First-principles data

With DFT-PBEsol, we obtain for NaO3Cl in P-1 a unit-cell parameter a of 4.172 Å, a b-axis lattice constant of 5.369 Å and a lattice parameter c of 6.464 Å.
Calculations on CrTaO4 in I41md with MACE-MPA-0 (machine-learned potential) yield an atomic volume of 11 Å3/atom.
Calculations on a sheet of SbP (biaxially strained in-plane by +4.5%) with DFT-PBEsol (remark: doubtful) yield an ionization energy of 4.6 eV.
Calculations on Al3Tl3P3SbAs2 in P31m with DFT-PBEsol (remark: doubtful: the gap is so narrow that the bands may be crossed or inverted) yield a calculated Eg of 0.0 eV.
With HSE06@PBE, we obtain for the (11-20) surface plane of AlInAsP in P3m1 (film 6.2 angstroms in thickness) a calculated Eg of 1.8 eV.
Calculations on Ge_{Al} (next to 4 As) in Al3As2Sb in I-4m2 (1 out of 15) with LAK yield a calculated largest energy gap near the Fermi level of 1.112 eV and a calculated HOMO-LUMO energy gap ΔEHL of 0.272 eV.
With DFT-PBE, we obtain for the (100) surface plane of Al4ZnPd in I422 (film 6.2 angstroms in thickness) (remark: doubtful) a density of electronic states g(E) within roughly 0.2 eV on either side of the Fermi level of 0.483 states/eV per atom.
Calculations on Pb3Si3N8 in P-6 with DFT-PBE yield a unit-cell parameter a of 8.443 Å, a lattice parameter c of 3.216 Å, a theoretical density of 6.840 g/cm3, an average nearest-neighbor distance ⟨dNN⟩ of 1.865 Å and a mean separation ⟨d⟩ between lead and its 4 closest neighbors of 2.160 Å.